First-principles data

According to DFT (r2SCAN), Cs2RbPb3I9 (P-3m1) has a formation energy from the elements of -1.29 eV per atom. According to PET-MAD-S 1.6 (machine-learned potential), zincblende copper monochloride (initially R3m) has a formation energy from the elements of -0.55 eV per atom. Experimentally, it has a formation enthalpy of -135 kJ/mol (298 K). According to DFT (r2SCAN), Zr3CN2 (C2/m) (C2/m order with 50% unlike pairs) (remark: doubtful: it includes the strain energy of another functional's geometry) has a formation energy from the elements of -1.73 eV per atom. At the LAK level, Al2PAs (R3m) shows a formation energy from the elements of -0.66 eV per atom.